CaCu in #194, using the SrCu cell parameters; PBEsol+SOC; average DOS within approximately ±0.2 eV of the Fermi level 0.618 states/eV per atom
Si3Sn in Fm-3m; HSE06 hybrid DFT; average DOS within approximately ±0.2 eV of the Fermi level 0.558 states/eV per atom; Fermi-surface average of vF 12.10 10⁵ m/s
cobalt distannide in #140; WC; average DOS within approximately ±0.2 eV of the Fermi level 0.508 states/eV per atom
VAg3 in #139; HISS (remark: not the ground state); average DOS within approximately ±0.2 eV of the Fermi level 0.265 states/eV per atom; spin polarisation near the Fermi level -7.59 %; max. atomic spin moment ms 3.140 μB
Nb4Ir3Rh in #47; rev-vdW-DF2; average DOS within approximately ±0.2 eV of the Fermi level 0.819 states/eV per atom
CrNi5 in #65; MGGAC; average DOS within approximately ±0.2 eV of the Fermi level 0.851 states/eV per atom; spin polarisation near the Fermi level 4.52 %; max. atomic spin moment ms 2.486 μB
NbIrCoCu in #216; PBEsol+SOC; average DOS within approximately ±0.2 eV of the Fermi level 0.368 states/eV per atom
CeGa in Cmcm, +2% biaxial strain in the (001) plane; rMS-RPBEl; average DOS within approximately ±0.2 eV of the Fermi level 1.895 states/eV per atom; Fermi-surface average of vF 1.075 10⁵ m/s; spin polarisation near the Fermi level 68.75 %; max. atomic spin moment ms 0.833 μB
MnAgCuAl in #216; vdW-DF-cx; average DOS within approximately ±0.2 eV of the Fermi level 0.337 states/eV per atom; Fermi-surface average of vF 7.744 10⁵ m/s; spin polarisation near the Fermi level -7.20 %; max. atomic spin moment ms 3.655 μB
PtInSi in #129, +0.75% strain applied along the [110] axis; vdW-DF2; average DOS within approximately ±0.2 eV of the Fermi level 0.334 states/eV per atom
Ru4CoNi3 in #44; vdW-DF; average DOS within approximately ±0.2 eV of the Fermi level 1.173 states/eV per atom; spin polarisation near the Fermi level -4.41 %; max. atomic spin moment ms 0.942 μB
PtCo3 in #221, -0.8% isotropic strain within the (110) plane; TM; average DOS within approximately ±0.2 eV of the Fermi level 1.071 states/eV per atom; Fermi-surface average of vF 3.113 10⁵ m/s; spin polarisation near the Fermi level -68.49 %; max. atomic spin moment ms 1.790 μB
La2Co2Ge in #166; OFR2; average DOS within approximately ±0.2 eV of the Fermi level 1.130 states/eV per atom
Mn4FePtNi4 in #99, +0.8% isotropic strain within the (001) plane; AM05; average DOS within approximately ±0.2 eV of the Fermi level 0.859 states/eV per atom; spin polarisation near the Fermi level -18.64 %; max. atomic spin moment ms 3.428 μB
ScTa2Ga4 in #139, (001) in-plane biaxial strain of +1.5%, no out-of-plane cell relaxation; LDA+SOC; average DOS within approximately ±0.2 eV of the Fermi level 0.404 states/eV per atom; total energy per atom referenced to zero strain 7.972 meV atom⁻¹; mean in-plane stress σ∥ (positive = tensile) 4.950 GPa
HfZr4N4 in #87; DFT (PBEsol); average DOS within approximately ±0.2 eV of the Fermi level 0.443 states/eV per atom